Computed values

compound; system; method; remark; thermochemical threshold energy at 0 K [eV]
gas-phase ion-pair formation e⁻ + Fe(dmbd)(CO)3 → Fe(CO)3⁻ + dmbd⁺ + e⁻; dmbd: 2,3-dimethylbutadiene; PBE0-D3(BJ)//ωB97X-D3(BJ); "not checked against measurements; the double hybrid and the other functionals disagree; a ground state's spin is unsure"; 9.06